Crystal  System  Functional  Remark  Ground-state Bader charge of Ru [e]  Bader charge on core-ionised Ru, counting the hole's positive charge [e]  Difference between the highest and lowest initial-state Ru 3d5/2 shifts of like atoms [eV]
bare Ru(0001)  surface Ru atom (bonded to 9 Ru, and to Cl of the adsorbate; level with the adsorbate-free surface's top heavy atom; one of 7 alike) beside reacted Si2Cl6 (split into ClSi (on Ru), 3 × Cl (on Ru) and Cl2Si (on Ru)), coverage 0.99 per nm²  r2SCAN on r2SCAN+rVV10 geometries  other products may be lower  0.10  -0.19  0.12